Calculations on a Cd substitutional on Bi (CdBi) (site 2 of 2) in a sheet of ScBi2SbTe6 (1-in-4 replacement) with PET-MAD-S 1.6 (machine-learned potential) yield a ΔE_sub of -0.18 eV.
Calculations on a B substitutional on Si (BSi) (next to 1 Ge and 3 Sn) in Sn2GeSi (P3m1) (1-in-8 replacement) with PET-MAD-S 1.6 (machine-learned potential) yield a ΔE_sub of 0.90 eV.
With LAK, we obtain for a Fe substitutional on Ir (FeIr) in γ-brass Ir2Zn11 (1-in-4 replacement) (remark: doubtful: it includes the strain energy of another functional's geometry) a ΔE_sub of 1.67 eV.
Calculations on a Cs substitutional on Ba (CsBa) (site 1 of 2) in BaNbO3 (P63/mmc) (1-in-6 replacement) with DFT-LDA yield a ΔE_sub of 1.98 eV.